Calculated properties

Task: estimate the PBEsol result for Cs2SnP2 (Ibam).
Answer: softest optical mode frequency at q = 0 (negative if unstable) 35.24 cm⁻¹, one-third of the trace of the high-frequency dielectric tensor 6.026 and isotropically averaged refractive index n(λ → ∞) 2.455